Computed values

crystal  symmetry  method  refractive index at 589 nm (at 28° from b)  refractive index at 589 nm (at 53° from c)  refractive index at 589 nm (at 20° from a)
triclinic C5H5F5O2Zn  P-1  r2SCAN+rVV10 shifted to the HSE06 gap  1.54  1.55  1.62